DFT results

| Compound | Symmetry | Case | Functional | Remark | E_surf [J m-2] |
|---|---|---|---|---|---|
| Al2Ag2Co(100) surface | No. 107 | 11.8 Å thick film | r²SCAN+rVV10 | doubtful: it includes the strain energy of another functional's geometry | 1.64 |